Simulation summary

* NH2/NH-terminated amorphous Si3N4 (4.3 NH2/nm², 4.3 NH/nm²), methanesulfonic acid adsorbed, surface cell area 1.16 nm², p = 10 Pa: transition-state theory on optB88-vdW//r2SCAN+rVV10 (remark: not checked against measurements; one patch of a glass that a learned potential made; the slab has a lower form) base-10 logarithm of the equilibrium fractional coverage of the intact adsorbate at 250 °C, without reactions -3.0
* amorphous SiO2 with 4.1 OH per nm², (benzene)(1,3-cyclohexadiene)ruthenium adsorbed on a full inhibitor layer of (dimethylamino)trimethylsilane (bound by SiMe3(NMe2) + H* → SiC3H9* + C2H7N; 2.8 per nm²), 1.45 nm² cell, gas at 10 Pa: transition-state theory on rev-vdW-DF2//r2SCAN+rVV10 (remark: not checked against measurements; one patch of a glass that a learned potential made; the slab has a lower form; with estimated vibrations) base-10 logarithm of the equilibrium fractional coverage of the intact adsorbate at 250 °C, without reactions -9.5
* bare tungsten(110), (cyclopentadienyl)tris(dimethylamido)hafnium adsorbed on a full inhibitor layer of iodoethane (bound by EtI → C2H4* + I* + ½ H2; 2.7 per nm²), less one molecule per cell,, surface cell area 1.48 nm², p = 10 Pa: transition-state theory on optB88-vdW//r2SCAN+rVV10 (remark: not checked against measurements; the inhibitors move aside, over an unknown barrier; the reference layer relaxed to a lower form; with estimated vibrations) base-10 logarithm of the equilibrium fractional coverage of the intact adsorbate at 250 °C, without reactions -7.6
* OH-terminated amorphous Al2O3 (7.2 OH nm⁻²), WF6 adsorbed on a full inhibitor layer of bis(dimethylamino)dimethylsilane (bound by SiMe2(NMe2)2 + H* → SiC4H12N* + C2H7N; 1.8 per nm²), surface cell area 1.11 nm², p = 10 Pa: transition-state theory on optB88-vdW//r2SCAN+rVV10 (remark: not checked against measurements; one patch of a glass that a learned potential made; the slab has a lower form; with estimated vibrations) base-10 logarithm of the equilibrium fractional coverage of the intact adsorbate at 400 °C, without reactions -8.9
* OH-terminated amorphous HfO2 (6.7 OH nm⁻²), tetrakis(dimethylamido)hafnium adsorbed on a full inhibitor layer of benzenethiol (bound by PhSH + OH* → C6H5S* + H2O; 4.2 per nm²), surface cell area 1.19 nm², p = 10 Pa: transition-state theory on rev-vdW-DF2//r2SCAN+rVV10 (remark: not checked against measurements; one patch of a glass that a learned potential made; with estimated vibrations) base-10 logarithm of the equilibrium fractional coverage of the intact adsorbate at 250 °C, without reactions -9.5
* bare TiN(100), RuO4 adsorbed on a full inhibitor layer of HCOOH (bound by HCOOH → CHO2* + ½ H2; 5.6 per nm²), 1.78 nm² cell, gas at 10 Pa: transition-state theory on optB88-vdW//r2SCAN+rVV10 (remark: not checked against measurements; its electronic state is in doubt; the adsorbed precursor is ionized, so this holds only at about one per cell; with estimated vibrations) base-10 logarithm of the equilibrium fractional coverage of the intact adsorbate at 250 °C, without reactions -3.6
* bare ruthenium(0001), tetrakis(dimethylamido)hafnium adsorbed on a full inhibitor layer of trichloro(propyl)silane (bound by Si(nPr)Cl3 → SiC3H7Cl* + 2 Cl*; 1.3 per nm²), surface cell area 1.57 nm², p = 10 Pa: transition-state theory on optB88-vdW//r2SCAN+rVV10 (remark: not checked against measurements; the inhibitors move aside, over an unknown barrier; with estimated vibrations) base-10 logarithm of the equilibrium fractional coverage of the intact adsorbate at 250 °C, without reactions -3.2
* bare copper(111), tricarbonyl(trimethylenemethane)ruthenium adsorbed on a full inhibitor layer of trichloro(propyl)silane (bound by Si(nPr)Cl3 → SiC3H7Cl2* + Cl*; 2.0 per nm²), less one molecule per cell,, surface cell area 1.48 nm², p = 10 Pa: transition-state theory on r2SCAN+rVV10 (remark: not checked against measurements; with estimated vibrations) base-10 logarithm of the equilibrium fractional coverage of the intact adsorbate at 250 °C, without reactions -1.4
* bare Mo(110), MoO2Cl2 adsorbed on a full inhibitor layer of methanethiol (bound by MeSH → CH3S* + ½ H2; 7.8 per nm²), 1.54 nm² cell, gas at 10 Pa: transition-state theory on optB88-vdW//r2SCAN+rVV10 (remark: not checked against measurements; the adsorbed precursor is ionized, so this holds only at about one per cell; with estimated vibrations) base-10 logarithm of the equilibrium fractional coverage of the intact adsorbate at 400 °C, without reactions -4.8